Simulation summary

- Mg11Ni2Mn7Ge10O40 (R-3m): r2SCAN+U lead of parallel spins over the best other order -34 meV per magnetic atom